First-principles data

Formula  Symmetry  Case  Functional  Remark  Result
Mn1 Ti1 W2  No. 216  Mo dopant on a Mn site, 1 in every 8 substituted  r2SCAN+rVV10  -  N(E) within ~0.4 eV of EF 0.660 states/eV per atom
AgAl5  P3m1  Ge substituting for Al (site 6 of 10), 1 in 40  DFT-PBEsol  -  N(E) within ~0.4 eV of EF 0.380 states/eV per atom
Ge2 Ir1 Ni3  No. 26  Ga dopant on a Ge site (next to 4 Ir and 5 Ni), 1 in every 8 substituted  r2SCAN+rVV10  -  N(E) within ~0.4 eV of EF 0.453 states/eV per atom
Co1 Ga2 Ir1  No. 225  Fe dopant on an Ir site, 1 in every 8 substituted  BEEF-vdW  -  N(E) within ~0.4 eV of EF 0.495 states/eV per atom; spin polarization near the Fermi level 6.76 %; maximum local spin moment 0.619 μB
Bi1 Pd2 Sr1  No. 166  Mg dopant on a Bi site, 1 in every 8 substituted  WC  doubtful  N(E) within ~0.4 eV of EF 0.456 states/eV per atom
MgLa2  Fmmm  -  DFT (LDA)  -  N(E) within ~0.4 eV of EF 1.275 states/eV per atom
Nb7 Ta1  No. 139  neutral interstitial N, calculated in a cell of 32 atoms  DFT-r2SCAN  -  N(E) within ~0.4 eV of EF 1.193 states/eV per atom
Au1 Ba2 Pd3 Sn4  No. 115  neutral interstitial B, calculated in a cell of 30 atoms  optB88-vdW  -  N(E) within ~0.4 eV of EF 0.506 states/eV per atom
Mg3 Ni4 Ti1  No. 123  -  DFT-PBEsol  -  N(E) within ~0.4 eV of EF 0.618 states/eV per atom
Ba2SrTaO6  P21/c  -  DFT-r2SCAN  -  N(E) within ~0.4 eV of EF 0.981 states/eV per atom
A15 Mo3Pt  No. 223  -  DFT-r2SCAN  -  N(E) within ~0.4 eV of EF 0.991 states/eV per atom
Nb8InHgAl2C4  Imm2  -  DFT-PBEsol  -  N(E) within ~0.4 eV of EF 0.415 states/eV per atom; formation energy referenced to the P-6m2 phases of Nb4HgAlC2 and Nb4InAlC2 -2.240 meV atom⁻¹
Ru2Co7Cu7  P3m1  -  DFT (LDA)  -  N(E) within ~0.4 eV of EF 0.937 states/eV per atom; spin polarization near the Fermi level -39.24 %; maximum local spin moment 1.600 μB
Ca2 Cu1 Pd2  No. 12  Pt dopant on a Pd site, 1 in every 12 substituted  HSE03  -  N(E) within ~0.4 eV of EF 0.295 states/eV per atom
Al1 Cu7 Y2  No. 115  Fe dopant on a Cu site (site 2 of 5), 1 in every 28 substituted  DFT-r2SCAN  -  N(E) within ~0.4 eV of EF 0.521 states/eV per atom; spin polarization near the Fermi level -6.08 %; maximum local spin moment 2.979 μB
In1 O1 Sc3  No. 221  neutral In vacancy defect, calculated in a cell of 35 atoms  OFR2  -  N(E) within ~0.4 eV of EF 0.733 states/eV per atom
La6 Rh1 Sb2  No. 157  Sn dopant on a Sb site, 1 in every 6 substituted  OFR2  -  N(E) within ~0.4 eV of EF 1.197 states/eV per atom
Al1 Ir1 V6  No. 200  neutral interstitial H, calculated in a cell of 32 atoms  DFT-r2SCAN  -  N(E) within ~0.4 eV of EF 0.862 states/eV per atom
Co3 Fe4 Mn1  No. 47  -  DFT-r2SCAN  -  N(E) within ~0.4 eV of EF 0.489 states/eV per atom; spin polarization near the Fermi level -39.73 %; maximum local spin moment 3.139 μB
β1-Cu3Al  -  Ti dopant on an Al site, 1 in every 8 substituted  DFT-HSE06  -  N(E) within ~0.4 eV of EF 0.314 states/eV per atom
Ge3 Mg4 Sr1  No. 123  -  r2SCAN+SOC  -  N(E) within ~0.4 eV of EF 0.137 states/eV per atom
Cr1 Fe2 O5  No. 15  neutral Fe vacancy defect, calculated in a cell of 48 atoms  DFT-PBEsol  -  N(E) within ~0.4 eV of EF 0.679 states/eV per atom; spin polarization near the Fermi level -0.60 %; total spin magnetic moment of the cell 2.405 μB; maximum local spin moment 1.969 μB
Au3 Bi1 Ca2  No. 191  -  DFT-HSE06  doubtful  N(E) within ~0.4 eV of EF 0.300 states/eV per atom
Mo1 Pd3  No. 139  neutral Mo vacancy defect, calculated in a cell of 36 atoms  mBEEF  -  N(E) within ~0.4 eV of EF 0.724 states/eV per atom